First-principles data

formula & space group & method & remark & formation energy [eV per atom] & experiment \\
\hline
cubic MgO$_{2}$ & Fm$\bar{3}$m, #225 & MACE-MPA-0 (machine-learned potential) & - & -1.3 & MgO2 (Pa-3): formation enthalpy = -148.9 kcal/mol, or -2.152 eV/atom (298 K) \\
HfTiW2Si4 & Pmm2 & PW91 & doubtful: it includes the strain energy of another functional's geometry & -0.2 & - \\
Si3C2 & Imm2 & rev-vdW-DF2 & - & 0.4 & - \\
L10 NiZn & - & DFT (PBEsol) & - & -0.3 & - \\
PtNiGe & Amm2 & DFT (r2SCAN) & - & -0.3 & - \\
hexagonal NbSe$_{8}$Sn$_{3}$ & P$\bar{6}$m2, #187 & DFT (r2SCAN) & doubtful: it includes the strain energy of another functional's geometry & -0.3 & - \\
Mn2Pd3Ni3 & P-4m2 & MACE-MPA-0 (machine-learned potential) & - & -0.1 & - \\
HfTaSi4 & F222 & SCAN & doubtful: it includes the strain energy of another functional's geometry & -0.4 & - \\
trigonal ordered In$_{0.5}$Sc$_{0.5}$N & P3m1, #156 & DFT (r2SCAN) & doubtful: it includes the strain energy of another functional's geometry & -1.0 & - \\
NiCuSn2 & P-6m2 & DFT (PBE) & - & -0.1 & - \\
orthorhombic Fe$_{4}$Ge$_{7}$Sc$_{4}$ & Fmmm, #69 & DFT (PBE) & - & -0.6 & - \\
hexagonal Co$_{3}$Ru & P$\bar{6}$m2, #187 & DFT (PBEsol) & - & 0.1 & - \\